Simulation summary

[DFT-r2SCAN] monoclinic HfO₂ [P2₁/c], Zr_Hf-Cuᵢ: transition level above valence band (+3/+2) = 0.36 eV, transition level above valence band (+2/+1) = 1.69 eV, transition level above valence band (+1/-1) = 3.93 eV
[r²SCAN with HSE06 band edges] 27R-SiC [R3m], Al on Si's site, site 3a at 0 0 0.44, in the growth that favours it most (remark: further charges may be stable): formation energy with Fermi level in mid gap = 0.70 eV
[r²SCAN+rVV10] Cu(SCN)2 [P-1], (101) surface, ending in Cu(SCN)2 over Cu(SCN)2, from the bulk band edges: ionization potential = 6.40 eV
[r²SCAN with HSE06 band edges] Y2ZnS4 [Pnma], interstitial H, in the growth that favours it most (remark: further charges may be stable): formation energy with Fermi level in mid gap = 1.39 eV
[DFT-HSE06] orthorhombic AgDySe₂ [P2₁2₁2₁], (0 0 1) face, top layer Se, then DyAg, Se and Se, from the bulk band edges (remark: 4f levels left out): electron affinity = 4.29 eV
[r²SCAN+rVV10] monoclinic Ag₂S₂Se₂SnSr [C2], (0 0 1) face, top layer half a layer of Sr, then Se, Ag and SnS: tensile surface stress averaged over directions = 0.3 N/m
[r²SCAN with HSE06 band edges] cubic Ba₂InO₆Ta [Fm-3m], In_Ba center (remark: further charges may be stable): emission width at 300 K (electron capture at charge +1) = 0.80 eV
[r²SCAN+rVV10 with HSE06 band edges] cubic ordered In₀.₈₇₅Ga₀.₁₂₅P [F-43m], Si_Ga center, in the growth limit that most favours this defect: formation energy with Fermi level in mid gap = 0.08 eV